First-principles data

- Sc3RuC4 (Immm), r2SCAN structure, axes a < b < c: LAK + Boltzmann transport with a constant mean free path (remark: not checked against measurements; the lattice has imaginary phonons at 295 K in one or more functionals) three-axis average of the transverse orbital MR at a field-mean free path product of 100 T nm 1.7 %, three-axis average of the transverse orbital MR at a field-mean free path product of 1000 T nm 40 %, longitudinal orbital magnetoresistance Δρ/ρ at Bℓ = 100 T nm, averaged over three axes 0.72 %, longitudinal orbital magnetoresistance Δρ/ρ at Bℓ = 1000 T nm, averaged over three axes 9.8 %
- cubic Ta₃Al₂C (P4₁32, No. 213), DFT-r2SCAN optimised crystal structure: LAK + Boltzmann transport with a constant mean free path (remark: not checked against measurements) three-axis average of the transverse orbital MR at a field-mean free path product of 100 T nm 4.3 %, three-axis average of the transverse orbital MR at a field-mean free path product of 1000 T nm 150 %, longitudinal orbital magnetoresistance Δρ/ρ at Bℓ = 100 T nm, averaged over three axes 1.6 %, longitudinal orbital magnetoresistance Δρ/ρ at Bℓ = 1000 T nm, averaged over three axes 22 %
- monoclinic ZrTiTe₄ (P2/m, No. 10), r²SCAN geometry, b < c < a setting: LAK + Boltzmann transport with a constant mean free path (remark: not checked against measurements; without dispersion, so weakly bound layers or chains may lie too far apart) three-axis average of the transverse orbital MR at a field-mean free path product of 100 T nm 3.9 %, three-axis average of the transverse orbital MR at a field-mean free path product of 1000 T nm 95 %, longitudinal orbital magnetoresistance Δρ/ρ at Bℓ = 100 T nm, averaged over three axes 1.9 %, longitudinal orbital magnetoresistance Δρ/ρ at Bℓ = 1000 T nm, averaged over three axes 22 %
- tetragonal Mg₂Ir₅AlB₂ (P4/mbm, No. 127), DFT-r2SCAN optimised crystal structure: r2SCAN with spin–orbit coupling + Boltzmann transport with a constant mean free path (remark: not checked against measurements) three-axis average of the transverse orbital MR at a field-mean free path product of 100 T nm 5.4 %, three-axis average of the transverse orbital MR at a field-mean free path product of 1000 T nm 130 %, longitudinal orbital magnetoresistance Δρ/ρ at Bℓ = 100 T nm, averaged over three axes 2.0 %, longitudinal orbital magnetoresistance Δρ/ρ at Bℓ = 1000 T nm, averaged over three axes 42 %
- B20 PtGa, DFT-r2SCAN optimised crystal structure: HSE06 + Boltzmann transport with a constant mean free path (remark: not checked against measurements) three-axis average of the transverse orbital MR at a field-mean free path product of 100 T nm 1.7 %, three-axis average of the transverse orbital MR at a field-mean free path product of 1000 T nm 78 %, longitudinal orbital magnetoresistance Δρ/ρ at Bℓ = 100 T nm, averaged over three axes 0.40 %, longitudinal orbital magnetoresistance Δρ/ρ at Bℓ = 1000 T nm, averaged over three axes 9.5 %
- tetragonal Y₂Ni₂In (P4/mbm, No. 127), DFT-r2SCAN optimised crystal structure: r2SCAN with spin–orbit coupling + Boltzmann transport with a constant mean free path (remark: not checked against measurements) three-axis average of the transverse orbital MR at a field-mean free path product of 100 T nm 3.8 %, three-axis average of the transverse orbital MR at a field-mean free path product of 1000 T nm 74 %, longitudinal orbital magnetoresistance Δρ/ρ at Bℓ = 100 T nm, averaged over three axes 0.94 %, longitudinal orbital magnetoresistance Δρ/ρ at Bℓ = 1000 T nm, averaged over three axes 11 %
- tetragonal Li₂Sr₃ (P4₂/mnm, No. 136), DFT-r2SCAN optimised crystal structure: HSE06 + Boltzmann transport with a constant mean free path (remark: not checked against measurements; the structure isn't fully relaxed) three-axis average of the transverse orbital MR at a field-mean free path product of 100 T nm 9.8 %, three-axis average of the transverse orbital MR at a field-mean free path product of 1000 T nm 150 %, longitudinal orbital magnetoresistance Δρ/ρ at Bℓ = 100 T nm, averaged over three axes 6.0 %, longitudinal orbital magnetoresistance Δρ/ρ at Bℓ = 1000 T nm, averaged over three axes 52 %
- orthorhombic Pt₃Sb₂ (Ibam, No. 72), geometry optimized at the r²SCAN level, axis convention c < a < b: PBEsol + Boltzmann transport with a constant mean free path (remark: not checked against measurements) three-axis average of the transverse orbital MR at a field-mean free path product of 100 T nm 2.8 %, three-axis average of the transverse orbital MR at a field-mean free path product of 1000 T nm 68 %, longitudinal orbital magnetoresistance Δρ/ρ at Bℓ = 100 T nm, averaged over three axes 1.1 %, longitudinal orbital magnetoresistance Δρ/ρ at Bℓ = 1000 T nm, averaged over three axes 21 %
- hexagonal Zr₅NiSb₃ (P6₃/mcm, No. 193), DFT-r2SCAN optimised crystal structure: HSE06 + Boltzmann transport with a constant mean free path (remark: not checked against measurements) three-axis average of the transverse orbital MR at a field-mean free path product of 100 T nm 3.4 %, three-axis average of the transverse orbital MR at a field-mean free path product of 1000 T nm 96 %, longitudinal orbital magnetoresistance Δρ/ρ at Bℓ = 100 T nm, averaged over three axes 1.6 %, longitudinal orbital magnetoresistance Δρ/ρ at Bℓ = 1000 T nm, averaged over three axes 22 %
- tetragonal LaRhAs (I4₁md, No. 109), DFT-r2SCAN optimised crystal structure: HSE06 + Boltzmann transport with a constant mean free path (remark: not checked against measurements) three-axis average of the transverse orbital MR at a field-mean free path product of 100 T nm 1.3 %, three-axis average of the transverse orbital MR at a field-mean free path product of 1000 T nm 38 %, longitudinal orbital magnetoresistance Δρ/ρ at Bℓ = 100 T nm, averaged over three axes 0.36 %, longitudinal orbital magnetoresistance Δρ/ρ at Bℓ = 1000 T nm, averaged over three axes 9.3 %
- orthorhombic rhodium silicide, structure optimized with r2SCAN, axes chosen so that c > a > b: r2SCAN + Boltzmann transport with a constant mean free path (remark: not checked against measurements) three-axis average of the transverse orbital MR at a field-mean free path product of 100 T nm 2.6 %, three-axis average of the transverse orbital MR at a field-mean free path product of 1000 T nm 70 %, longitudinal orbital magnetoresistance Δρ/ρ at Bℓ = 100 T nm, averaged over three axes 1.2 %, longitudinal orbital magnetoresistance Δρ/ρ at Bℓ = 1000 T nm, averaged over three axes 28 %
- tetragonal Y₃Ni₄B₄C₃ (I4/mmm, No. 139), DFT-r2SCAN optimised crystal structure: r2SCAN + Boltzmann transport with a constant mean free path (remark: not checked against measurements) three-axis average of the transverse orbital MR at a field-mean free path product of 100 T nm 3.4 %, three-axis average of the transverse orbital MR at a field-mean free path product of 1000 T nm 77 %, longitudinal orbital magnetoresistance Δρ/ρ at Bℓ = 100 T nm, averaged over three axes 1.5 %, longitudinal orbital magnetoresistance Δρ/ρ at Bℓ = 1000 T nm, averaged over three axes 18 %
- CaPt2 (P63/mmc), r2SCAN structure: HSE06 + Boltzmann transport with a constant mean free path (remark: not checked against measurements) three-axis average of the transverse orbital MR at a field-mean free path product of 100 T nm 1.9 %, three-axis average of the transverse orbital MR at a field-mean free path product of 1000 T nm 59 %, longitudinal orbital magnetoresistance Δρ/ρ at Bℓ = 100 T nm, averaged over three axes 0.82 %, longitudinal orbital magnetoresistance Δρ/ρ at Bℓ = 1000 T nm, averaged over three axes 12 %
- hexagonal Zr₅Pb₃Sn (P6₃/mcm, No. 193), DFT-r2SCAN optimised crystal structure: LAK + Boltzmann transport with a constant mean free path (remark: not checked against measurements) three-axis average of the transverse orbital MR at a field-mean free path product of 100 T nm 4.5 %, three-axis average of the transverse orbital MR at a field-mean free path product of 1000 T nm 86 %, longitudinal orbital magnetoresistance Δρ/ρ at Bℓ = 100 T nm, averaged over three axes 1.8 %, longitudinal orbital magnetoresistance Δρ/ρ at Bℓ = 1000 T nm, averaged over three axes 23 %
- MgCo6Ge6 (P6/mmm), r2SCAN structure: r2SCAN with spin–orbit coupling + Boltzmann transport with a constant mean free path (remark: not checked against measurements) three-axis average of the transverse orbital MR at a field-mean free path product of 100 T nm 2.0 %, three-axis average of the transverse orbital MR at a field-mean free path product of 1000 T nm 34 %, longitudinal orbital magnetoresistance Δρ/ρ at Bℓ = 100 T nm, averaged over three axes 1.2 %, longitudinal orbital magnetoresistance Δρ/ρ at Bℓ = 1000 T nm, averaged over three axes 17 %
- tetragonal LaPd₂Si₂ (I4/mmm, No. 139), DFT-r2SCAN optimised crystal structure: r2SCAN + Boltzmann transport with a constant mean free path (remark: not checked against measurements) three-axis average of the transverse orbital MR at a field-mean free path product of 100 T nm 0.79 %, three-axis average of the transverse orbital MR at a field-mean free path product of 1000 T nm 20 %, longitudinal orbital magnetoresistance Δρ/ρ at Bℓ = 100 T nm, averaged over three axes 0.25 %, longitudinal orbital magnetoresistance Δρ/ρ at Bℓ = 1000 T nm, averaged over three axes 9.5 %
- tetragonal PtTl₂ (I4/mcm, No. 140), DFT-r2SCAN optimised crystal structure: PBEsol + Boltzmann transport with a constant mean free path (remark: not checked against measurements) three-axis average of the transverse orbital MR at a field-mean free path product of 100 T nm 2.9 %, three-axis average of the transverse orbital MR at a field-mean free path product of 1000 T nm 74 %, longitudinal orbital magnetoresistance Δρ/ρ at Bℓ = 100 T nm, averaged over three axes 1.6 %, longitudinal orbital magnetoresistance Δρ/ρ at Bℓ = 1000 T nm, averaged over three axes 23 %
- rock-salt scandium antimonide (Fm3̄m, No. 225), DFT-r2SCAN optimised crystal structure: PBEsol + Boltzmann transport with a constant mean free path (remark: not checked against measurements; without dispersion, so weakly bound layers or chains may lie too far apart) three-axis average of the transverse orbital MR at a field-mean free path product of 100 T nm 1.1 %, three-axis average of the transverse orbital MR at a field-mean free path product of 1000 T nm 60 %, longitudinal orbital magnetoresistance Δρ/ρ at Bℓ = 100 T nm, averaged over three axes 0.11 %, longitudinal orbital magnetoresistance Δρ/ρ at Bℓ = 1000 T nm, averaged over three axes 2.1 %
- tetragonal RbAg₅Se₃ (P4/nbm, No. 125), DFT-r2SCAN optimised crystal structure: HSE06 + Boltzmann transport with a constant mean free path (remark: not checked against measurements; its Fermi surface is small, so slight doping could change this greatly) three-axis average of the transverse orbital MR at a field-mean free path product of 100 T nm 4.6 %, three-axis average of the transverse orbital MR at a field-mean free path product of 1000 T nm 240 %, longitudinal orbital magnetoresistance Δρ/ρ at Bℓ = 100 T nm, averaged over three axes 0.51 %, longitudinal orbital magnetoresistance Δρ/ρ at Bℓ = 1000 T nm, averaged over three axes 8.0 %
- hexagonal GeNb₃S₆ (P6₃/mcm, No. 193), DFT-r2SCAN optimised crystal structure: PBEsol + Boltzmann transport with a constant mean free path (remark: not checked against measurements) three-axis average of the transverse orbital MR at a field-mean free path product of 100 T nm 2.0 %, three-axis average of the transverse orbital MR at a field-mean free path product of 1000 T nm 53 %, longitudinal orbital magnetoresistance Δρ/ρ at Bℓ = 100 T nm, averaged over three axes 0.20 %, longitudinal orbital magnetoresistance Δρ/ρ at Bℓ = 1000 T nm, averaged over three axes 1.2 %
- Tl (P63/mmc), r2SCAN structure: r2SCAN + Boltzmann transport with a constant mean free path (remark: not checked against measurements) three-axis average of the transverse orbital MR at a field-mean free path product of 100 T nm 1.4 %, three-axis average of the transverse orbital MR at a field-mean free path product of 1000 T nm 29 %, longitudinal orbital magnetoresistance Δρ/ρ at Bℓ = 100 T nm, averaged over three axes 0.66 %, longitudinal orbital magnetoresistance Δρ/ρ at Bℓ = 1000 T nm, averaged over three axes 12 %
- orthorhombic YNiGe₂ (Cmcm, No. 63), r²SCAN meta-GGA geometry, axes labelled b, c, a from longest to shortest: r2SCAN with spin–orbit coupling + Boltzmann transport with a constant mean free path (remark: not checked against measurements) three-axis average of the transverse orbital MR at a field-mean free path product of 100 T nm 2.1 %, three-axis average of the transverse orbital MR at a field-mean free path product of 1000 T nm 50 %, longitudinal orbital magnetoresistance Δρ/ρ at Bℓ = 100 T nm, averaged over three axes 0.88 %, longitudinal orbital magnetoresistance Δρ/ρ at Bℓ = 1000 T nm, averaged over three axes 16 %
- tetragonal Pt₅AlP (P4/mmm, No. 123), DFT-r2SCAN optimised crystal structure: LAK + Boltzmann transport with a constant mean free path (remark: not checked against measurements) three-axis average of the transverse orbital MR at a field-mean free path product of 100 T nm 1.5 %, three-axis average of the transverse orbital MR at a field-mean free path product of 1000 T nm 46 %, longitudinal orbital magnetoresistance Δρ/ρ at Bℓ = 100 T nm, averaged over three axes 0.39 %, longitudinal orbital magnetoresistance Δρ/ρ at Bℓ = 1000 T nm, averaged over three axes 10 %
- orthorhombic NbRuP (Pnma, No. 62), structure optimized with r2SCAN, axes chosen so that c > a > b: r2SCAN with spin–orbit coupling + Boltzmann transport with a constant mean free path (remark: not checked against measurements) three-axis average of the transverse orbital MR at a field-mean free path product of 100 T nm 2.2 %, three-axis average of the transverse orbital MR at a field-mean free path product of 1000 T nm 72 %, longitudinal orbital magnetoresistance Δρ/ρ at Bℓ = 100 T nm, averaged over three axes 0.55 %, longitudinal orbital magnetoresistance Δρ/ρ at Bℓ = 1000 T nm, averaged over three axes 11 %